compound, symmetry, theory, E_f [eV atom⁻¹]
Sc2ZnN, #63, r2SCAN+rVV10, -1.27
HgZn2Te2S, #36, r2SCAN+rVV10, -0.47